(CH3)2NNH2 on Mo(110) precovered with 1.7 ethylbenzene molecules per nm², 1.75 nm² cell, PhEt: ethylbenzene by r2SCAN+rVV10//rev-vdW-DF2 (remark: the same calculation in rev-vdW-DF2 missed its lab check on clean surfaces; the search may have missed a lower arrangement of the layer; the clean surface's cell may differ in width) -> change in adsorption energy from the clean surface (positive if weaker) 0.54 eV
InAlP2 (P-4m2) with Ge on 6.25% of the In sites (6.8×10²⁰ cm⁻³), ordered alloy, periodic array of neutral dopants, at the undoped r2SCAN lattice, no spin-orbit coupling by r²SCAN (remark: not checked against measurements; one dopant per cell can't show mixed charge states) -> number of free carriers per dopant in the host's bands 0.00
Cl on an outer site of S in free-standing monolayer TiS3 by HSE06 (remark: such values missed their lab check) -> transition level above valence band (+1/0) 0.56 eV, transition level below conduction band (+1/0) 0.54 eV, transition level relative to the vacuum level (+1/0) -5.21 eV
beta-Ga2O3 (C2/m), Ca on Ga's site next to Cl on O's site, charge +2, spin 1, on the Ga site with 4 O at a mean 1.84 Å and the O site with 3 Ga at a mean 1.91 Å, about C1 symmetry by PBEsol on HSE06 geometries -> net spin on all the Ca atoms 0.01 electrons, net spin on all the Cl atoms 0.01 electrons, net spin on all the Ga atoms -0.03 electrons, net spin on all the O atoms 2.00 electrons
CH<sub>3</sub>CO/NiAl(100) (Al-terminated) by rev-vdW-DF2 -> shortest bond from adsorbate C to surface Al 2.06 Å, shortest bond from adsorbate O to surface Al 1.90 Å, C-H bond length within the adsorbate 1.10 Å, C-C bond length within the adsorbate 1.51 Å, C-O bond length within the adsorbate 1.55 Å
dissociation of adsorbed Ta(CH<sub>3</sub>)<sub>3</sub>Cl<sub>2</sub> into adsorbed Ta(CH<sub>3</sub>)<sub>3</sub>Cl and Cl on the Ta-covered, Al-terminated Al<sub>3</sub>Ta(110) surface (17.9 Ta nm⁻²), lateral cell area: 1.4 nm² by harmonic transition-state theory on RPBE//rev-vdW-DF2 (remark: it may split as it lands; may be too fast, as any rise to the separated fragments isn't counted) -> log10 of the forward rate constant in s⁻¹ (200 °C) 10.9, log10 of the forward rate constant in s⁻¹ (300 °C) 11.2, log10 of the forward rate constant in s⁻¹ (400 °C) 11.4
HfSiO<sub>4</sub> (I4<sub>1</sub>/amd), Si on the Hf site paired with Si on the Hf site, charge +1, spin 1/2, about C1 symmetry, nucleus: Hf with 8 O at 1.98 to 2.35 Å, 2.35 Å from the atom with the most spin by PBEsol on HSE06 geometries -> net spin on the atom (in its Voronoi cell) -0.007 electrons
aqueous Si-C bond breaking by two HF etchant molecules in the Si(OH)<sub>2</sub>F-CH<sub>3</sub> cluster model of low-k carbon-doped oxide, associative mechanism, 3 additional explicit waters, preformed etchant complex at 1 mol/L by LC-ωPBE-D3(BJ)/SMD//B3LYP-D4 (remark: this method missed its lab check) -> Gibbs energy of the reactant complex relative to the separated reactants (25 °C) 20.7 kJ/mol, Gibbs energy of the first transition state relative to the separated reactants (Si-F forms, 25 °C) 62.0 kJ/mol, Gibbs energy of the first intermediate relative to the separated reactants (adduct, 25 °C) 43.9 kJ/mol, Gibbs energy of the second transition state relative to the separated reactants (Si-F forms and 2 H transfers, 25 °C) 100.2 kJ/mol, Gibbs energy of the second intermediate relative to the separated reactants (adduct, 25 °C) 35.8 kJ/mol, Gibbs energy of the third transition state relative to the separated reactants (Si-C breaks and H transfer, 25 °C) 144.7 kJ/mol
acetylacetone (enol) adsorbed on β-Si3N4(0001) with 6.0 Si-H and 6.0 NH per nm², non-dissociative adsorption, θ = 0.67 nm⁻² by ωB97M-V//r2SCAN+rVV10 (remark: not checked against measurements) -> adsorption energy (negative if bound) -0.63 eV
the gas-phase protolysis TaH3Cp2 + HCl → TaH2Cp2Cl + H2 by PBE0-D3(BJ)//ωB97X-D3(BJ) (remark: the same calculation in ωB97M-V missed its lab check on transition metals' reaction enthalpies) -> reaction enthalpy at 298 K -70.6 kJ/mol
a-InZnO (In:Zn = 1:2), Zn atom (bonded to 4 O; 3.05 Å from the defect) at interstitial H (charge +1; as a hydroxyl; nearest metals Zn at 2.3 Å, Zn at 2.4 Å, Zn at 2.6 Å, Zn at 2.6 Å and Zn at 2.6 Å) by LAK on r2SCAN geometries (remark: such values missed their lab check; a learned potential made the glass) -> quadrupole coupling C_Q of ⁶⁷Zn 28.7 MHz
the first transition state in the aqueous cleavage of the Ge-Ge bond of GeH2(GeH3)-GeH3 (a cluster model of germanium) by water, 2 further explicit waters, in pure water, direct path with no adduct; at this point: Ge-O forms, Ge-Ge breaks and H transfer by B3LYP-D4/C-PCM -> Ge-Ge distance (bond to the leaving group) 4.370 Å, magnitude of the imaginary frequency 504 cm-1, Ge-O distance (forming bond) 1.899 Å, angle between the forming bond and the bond to the leaving group 123 degrees
Ru(MeCp)2 adsorbed on Ru(0001) precovered with 7.5 NH per nm², lateral cell area: 1.59 nm² by r2SCAN+rVV10//rev-vdW-DF2 (remark: the same calculation in rev-vdW-DF2 missed its lab check on clean surfaces; the layer has a lower arrangement that the search missed) -> adsorption energy (negative if bound) -1.19 eV
solid PdCl<sub>2</sub> (Pnnm), etch reaction PdCl2(s) + 2 H(Me2amd)(g) → Pd(Me2amd)2(g) + 2 HCl(g) (Me2amd = N,N'-dimethylacetamidinate) by rev-vdW-DF2//r2SCAN+rVV10 (remark: only r2SCAN+rVV10 has a lab check's verdict) -> overall reaction energy per atom removed 1.80 eV
the aqueous cleavage of the Sc-O bond of ScCl2(H2O)-OSc(OH)2(H2O) (a cluster model of Sc2O3) by H3PO4, 3 further explicit waters, etchant at 1 mol/L, a path on which the metal first binds the new group by ωB97M-V/SMD//B3LYP-D4 (remark: this method missed its lab check; the change with temperature is unreliable; the metal has fewer neighbors than in many solids, so may react far more easily than its film; the metal may hold too few waters; ωB97M-V's barriers on metals are below measured ones; forms with a further bridge, which can be much lower, were left out) -> Gibbs energy barrier at 80 °C (largest rise from the reactants or any minimum reached first) 48.1 kJ/mol, log10 of the Eyring rate per bond in s⁻¹ (80 °C, 1 mol/L of etchant) 5.8, Gibbs energy barrier at 160 °C (largest rise from the reactants or any minimum reached first) 50.8 kJ/mol, log10 of the Eyring rate per bond in s⁻¹ (160 °C, 1 mol/L of etchant) 6.8
loss of one H atom from adsorbed C<sub>2</sub>H<sub>6</sub> to the Ir(100) surface, leaving C<sub>2</sub>H<sub>5</sub>* and H* by r2SCAN+rVV10//rev-vdW-DF2 (remark: the same calculation in rev-vdW-DF2 missed its lab check) -> activation barrier from the adsorbed reactant 0.23 eV, energy of the transition state relative to the gas-phase reactant -0.17 eV
Y-substituted polar orthorhombic HfO<sub>2</sub> with Y on 6.25% of cation sites and 1.56% of the O sites vacant to compensate it, +3% biaxial strain relative to the polar phase's (001) plane, lowest-energy orientation for this phase, one Hf<sub>30</sub>Y<sub>2</sub>O<sub>63</sub> SQS cell by r2SCAN+rVV10 (remark: not checked against measurements) -> calculated band gap (counting any defect levels) 3.93 eV
gas-phase protolysis YCp3 + HCl → YCp2Cl + CpH by ωB97M-V//ωB97X-D3(BJ) -> Eckart tunneling factor at the highest transition state (100 °C) 1, Eckart tunneling factor at the highest transition state (200 °C) 1, Eckart tunneling factor at the highest transition state (300 °C) 1, Eckart tunneling factor at the highest transition state (400 °C) 1
SiMe3(NHSiMe3) adsorbed on bare Ti(0001), coverage 0.84 per nm², reacted: split into Si2C6H12N (on Ti) and 7 × H (on Ti), 6 C-H and 1 N-H bonds opened by rev-vdW-DF2 (remark: the same calculation in r2SCAN+rVV10 missed its lab check; the program warned about an electronic state; other products may be lower) -> reactive adsorption energy from the gas (negative if exothermic) -7.84 eV
a-InGaZnO (In:Ga:Zn = 1:4:1), O atom (bonded to 1 In, 2 Ga and 1 Zn; 3.05 Å from the defect) at an O vacancy holding one H (charge +1; as H on metal; the missing O was bonded to 1 In and 3 Ga; nearest metals Ga at 1.9 Å, Ga at 2.1 Å, Ga at 2.5 Å, In at 2.5 Å and Ga at 3.2 Å) by HSE06 on r2SCAN geometries (remark: such values missed their lab check; a learned potential made the glass) -> quadrupole coupling C_Q of ¹⁷O 2.82 MHz
amorphous Al2O3 with 7.2 OH per nm², Cl atom (in Cl5Si2; bonded to Si; one of 5 alike) of the adsorbed product of the step O-H* + Si2Cl6 → O-Si(SiCl3)Cl2* + HCl (SiCl3 = trichlorosilyl), coverage 0.90 per nm² by r2SCAN on r2SCAN+rVV10 geometries (remark: one small patch, and a learned potential made the glass; the surface is metastable, as it has a lower form; the product may have lower forms) -> Bader charge of Cl (ground state) -0.74 e, Bader charge of Cl (with the core hole, counting its charge) 0.03 e, adsorbate's gain of Bader electrons with the core hole (which overstates the charge transfer) 0.09, range of the initial-state Cl 2p3/2 shifts over the like atoms (highest less lowest) 0.31 eV
polar orthorhombic HfO<sub>2</sub> (Pca2<sub>1</sub>), La incorporated on the Hf sublattice paired with C incorporated on the O sublattice, charge 0, spin 1/2, on the O site with 4 Hf at a mean 2.18 Å, about C1 symmetry, nucleus: Hf with 6 O at 2.05 to 2.17 Å and 1 C at 2.57 Å, 2.57 Å from the atom with the most spin by PBEsol on HSE06 geometries (remark: the electron may be partly the host's own) -> net spin on the atom (in its Voronoi cell) 0.067 electrons
amorphous Ga-Zn oxide (Ga:Zn = 1:2), O atom (bonded to 1 Ga and 2 Zn at 1.80 to 1.95 Å), defect-free, quenched sample 4 by r2SCAN with semicore states (remark: such values missed their lab check; a learned potential made the glass) -> quadrupole coupling C_Q of ¹⁷O 4.93 MHz
a-InZnO (In:Zn = 2:1), In atom (bonded to 5 O at 2.04 to 2.29 Å), pristine, quenched model 8 by LAK on r2SCAN geometries (remark: such values missed their lab check, which had only other elements; a learned potential made the glass) -> quadrupole coupling C_Q of ¹¹⁵In -300 MHz
surface reaction ScCl<sub>3</sub>(ads) → ScCl<sub>2</sub>(ads) + Cl(ads) on Al/Sc-terminated Al<sub>3</sub>Sc(111) initially covered with CH<sub>3</sub> at 8.6 per nm², lateral cell area: 1.16 nm² by harmonic transition-state theory on optB88-vdW//rev-vdW-DF2 (remark: the same calculation in rev-vdW-DF2 missed its lab check on clean surfaces' barriers; any barrier to entering the layer is left out; only an estimate, as no saddle converged; may be too fast, as any rise to the separated fragments isn't counted) -> log10 of the reaction probability per collision from the gas (300 °C, if the layer doesn't block it) -6.3
homogeneous gas-phase protolytic reaction between Rh(CH<sub>2</sub>CHCH<sub>2</sub>)<sub>3</sub> and HBr producing Rh(CH<sub>2</sub>CHCH<sub>2</sub>)<sub>2</sub>Br and CH<sub>3</sub>CHCH<sub>2</sub> by PW6B95-D3(BJ)//ωB97X-D3(BJ) (remark: the same calculation in ωB97M-V missed its lab check on activation energies) -> activation enthalpy at 298 K (from separated reactants, singlet path) 20.5 kJ/mol
Al(CH<sub>3</sub>)_ad on the CoAl(110) facet terminated by both Al and Co in the presence of 14.3 preadsorbed aluminum atoms per nm², lateral cell area: 0.91 nm² by RPBE//rev-vdW-DF2 (remark: the same calculation in rev-vdW-DF2 missed its lab check on clean surfaces) -> formation energy (against Al(s), CH4(g) and H2(g)) 0.05 eV, change in adsorption energy from the clean surface (positive if weaker) 0.67 eV
the aqueous oxidation of the Si-H bond of Si(SiH3)2(OH)-H (a cluster model of silicon) by peracetic acid with HF, 3 further explicit waters, etchant at 1 mol/L, its parts already together, multistep oxidation by r2SCAN-D4/SMD//B3LYP-D4 (remark: this method missed its lab check; the change with temperature is unreliable) -> log10 of the Eyring rate per bond in s⁻¹ (80 °C, 1 mol/L of preassociated etchant) 2.6
TaN (P-6m2), freestanding 3.05-nm-thick (10-10)-oriented thin film, Ta-terminated upper face, dissimilar lower face, 24 atomic layers by RPBE on rescaled r2SCAN geometries -> density of states at the Fermi level 0.174 states/(eV atom)
wurtzite AlN alloyed with Y at 33.3% of the cation sites, (0001) film with ε<sub>xx</sub> = ε<sub>yy</sub> = +2% in the film plane, one Al<sub>32</sub>Y<sub>16</sub>N<sub>48</sub> SQS supercell, all dipoles reversed together via the layered hexagonal structure by r2SCAN+rVV10 (remark: not checked against measurements) -> switching barrier 235.3 meV per formula unit, energy of the reversed state relative to the start, with the dopants left in place 0.7 meV per formula unit
H-saturated Si(100)-2×1 (two H per dimer, one on each Si), band of the antisymmetric deformation of CH3 bonded to C (2 modes per cell) at the reacting site after the step Si-H* + Hf(NEtMe)4 → Si-NEtMe* + HfH(NEtMe)3, A<sub>cell</sub> = 1.2 nm² by r2SCAN+rVV10 (remark: not checked against measurements; the product may have lower forms) -> infrared intensity (per cell, field normal to the surface) 4.8 km/mol
bare In0.5Ga0.5As(110), etch step COF2(g) → COF (on 1 As) + F (on 1 In) (COF2 breaking its C-F bond), 1.46 nm² cell by rev-vdW-DF2//r2SCAN+rVV10 (remark: not checked against measurements; the alloy is an ordered stand-in; the path starts from an adduct; the saddle covers only a later part of the step) -> activation barrier (from the adsorbed state) 0.03 eV, transition-state energy (relative to the separated reactants) -0.48 eV, overall barrier (largest rise from any state to a later one) 0.03 eV